DFT results

compound, space group, theory, result
HfZrNiRh, F-43m, DFT-r2SCAN, single-crystal elastic constant C11 204 GPa; single-crystal elastic constant C12 146 GPa; single-crystal elastic constant C44 43.0 GPa
C8H5F3N2, P32, r2SCAN+rVV10, single-crystal elastic constant C11 20.6 GPa; single-crystal elastic constant C12 6.8 GPa; single-crystal elastic constant C13 8.6 GPa; single-crystal elastic constant C33 14.3 GPa; single-crystal elastic constant C44 4.4 GPa; single-crystal elastic constant C14 -3.1 GPa